## GaN, substitutional F impurity at the N site next to a substitutional P impurity at the N site, charge +1, spin 1/2, about C1 symmetry, nucleus: Ga with 4 N at 1.93 to 1.95 Å, 5.17 Å from the atom with the most spin
hybrid DFT (HSE06) results
remark: this charge is never the stable one; the isotropic part lacks core polarization
⁶⁹Ga isotropic hyperfine coupling: 45.6 MHz
axial hyperfine coupling constant b of ⁶⁹Ga (with A∥ = a + 2b): 2.96 MHz